Task: estimate the PBE result for the (010) facet of IrWO5 (Amm2, no. 38) (film 9.8 angstroms in thickness).
Answer: mean density of states in a window of roughly ±0.2 eV centred on EF 0.269 states/eV per atom